Relaxed structures from a DFT study of Al(CH3)2 adsorbed on Al/Ir-terminated IrAl(110) precovered with 3.9 Al per nm²

They can include metastable forms and reference structures, such as a clean host or a free molecule. Learned potentials proposed many of the starting structures, and made any amorphous part.

A slab (Al37C2H6Ir32), relaxed in rev-vdW-DF2 with the first 32 atoms held:
77
Lattice="10.4141 0 0 -3.4714 9.8185 0 0 0 25" pbc="T T F"
Ir 0.868 1.227 6
Al 3.471 1.227 6
Ir 6.075 1.227 6
Al 8.678 1.227 6
Al 0 3.682 6
Ir 2.603 3.682 6
Al 5.207 3.682 6
Ir 7.81 3.682 6
Ir -0.868 6.136 6
Al 1.736 6.136 6
Ir 4.339 6.136 6
Al 6.943 6.136 6
Al -1.736 8.591 6
Ir 0.868 8.591 6
Al 3.471 8.591 6
Ir 6.075 8.591 6
Al 0 0 8.126
Ir 2.603 0 8.126
Al 5.207 0 8.126
Ir 7.81 0 8.126
Ir -0.868 2.455 8.126
Al 1.736 2.455 8.126
Ir 4.339 2.455 8.126
Al 6.943 2.455 8.126
Al -1.736 4.909 8.126
Ir 0.868 4.909 8.126
Al 3.471 4.909 8.126
Ir 6.075 4.909 8.126
Ir -2.603 7.364 8.126
Al 0 7.364 8.126
Ir 2.603 7.364 8.126
Al 5.207 7.364 8.126
Ir 0.866 1.246 10.239
Al 3.474 1.225 10.239
Ir 6.069 1.215 10.233
Ir 2.585 3.677 10.239
Ir 7.829 3.686 10.239
Ir -0.866 6.117 10.239
Ir 4.345 6.148 10.233
Al 6.94 6.138 10.239
Ir 0.877 8.601 10.233
Al 3.471 8.591 10.238
Ir 6.065 8.581 10.233
Al 8.677 1.226 10.271
Al 0 3.682 10.266
Al 5.207 3.682 10.269
Al 1.737 6.138 10.271
Al -1.736 8.591 10.269
Al 0.001 0.004 12.33
Al 6.947 2.457 12.33
Al 3.467 4.907 12.33
Al -0.001 7.359 12.33
Ir 2.62 0.008 12.362
Ir 4.338 2.437 12.362
Ir -0.847 2.485 12.443
Ir 0.847 4.879 12.442
Ir 6.077 4.927 12.362
Ir 2.612 7.375 12.365
Ir 7.794 7.356 12.362
Ir 4.331 9.806 12.365
Al 1.772 2.429 12.526
Al 8.642 4.934 12.526
Al 5.207 0 12.579
Al 5.207 7.364 12.579
Al 8.623 1.149 14.32
Al 5.207 3.682 14.264
Al 1.789 6.212 14.32
Al -1.736 8.591 14.264
Al -0.001 3.683 14.687
H 2.143 2.199 15.348
H 8.299 5.21 15.343
C -1.333 4.621 15.849
C 1.326 2.741 15.851
H 0.796 2.012 16.49
H 1.793 3.474 16.535
H 8.569 3.879 16.487
H -0.799 5.305 16.533

A slab (Al37C2H6Ir32), relaxed in rev-vdW-DF2 with the first 32 atoms held:
77
Lattice="10.4141 0 0 -3.4714 9.8185 0 0 0 25" pbc="T T F"
Ir 0.868 1.227 6
Al 3.471 1.227 6
Ir 6.075 1.227 6
Al 8.678 1.227 6
Al 0 3.682 6
Ir 2.603 3.682 6
Al 5.207 3.682 6
Ir 7.81 3.682 6
Ir -0.868 6.136 6
Al 1.736 6.136 6
Ir 4.339 6.136 6
Al 6.943 6.136 6
Al -1.736 8.591 6
Ir 0.868 8.591 6
Al 3.471 8.591 6
Ir 6.075 8.591 6
Al 0 0 8.126
Ir 2.603 0 8.126
Al 5.207 0 8.126
Ir 7.81 0 8.126
Ir -0.868 2.455 8.126
Al 1.736 2.455 8.126
Ir 4.339 2.455 8.126
Al 6.943 2.455 8.126
Al -1.736 4.909 8.126
Ir 0.868 4.909 8.126
Al 3.471 4.909 8.126
Ir 6.075 4.909 8.126
Ir -2.603 7.364 8.126
Al 0 7.364 8.126
Ir 2.603 7.364 8.126
Al 5.207 7.364 8.126
Ir 0.872 1.238 10.24
Ir 6.065 1.22 10.233
Ir 2.603 3.669 10.241
Ir 7.809 3.7 10.238
Ir -0.898 6.12 10.203
Ir 4.361 6.136 10.243
Ir 0.882 8.616 10.198
Al 3.472 8.586 10.248
Ir 6.079 8.576 10.25
Al 3.462 1.225 10.253
Al 8.685 1.224 10.276
Al 0.012 3.683 10.255
Al 5.2 3.684 10.277
Al 1.75 6.125 10.272
Al 6.941 6.144 10.281
Al -1.747 8.604 10.275
Al -0.005 7.357 12.155
Al 6.943 2.459 12.306
Ir 4.324 2.444 12.372
Ir -0.847 2.459 12.371
Ir 0.867 4.912 12.379
Al 3.442 4.937 12.405
Ir 6.088 4.939 12.447
Ir 2.592 7.379 12.364
Al -3.441 9.794 12.407
Ir -0.859 9.812 12.382
Ir 4.327 9.81 12.363
Al -1.693 4.891 12.531
Ir 7.803 7.336 12.471
Al 5.167 7.388 12.527
Al 1.734 2.456 12.587
Al 1.728 9.806 12.592
Al 8.606 1.272 14.259
Al 5.226 3.562 14.307
Al 1.283 6.484 14.289
Al -1.14 8.317 14.337
Al 6.942 6.173 14.679
H 4.774 7.645 15.307
H -1.406 4.619 15.407
C 5.624 7.16 15.813
C 8.188 5.176 15.89
H 6.162 7.951 16.369
H 7.607 4.449 16.486
H -1.765 5.873 16.611
H 5.205 6.475 16.572
